Simulation summary

MnGe (space group P6/mmm), (10-10) surface, 11.6 Å film
functional: HISS
remark: doubtful
vacuum work function: 4.43 eV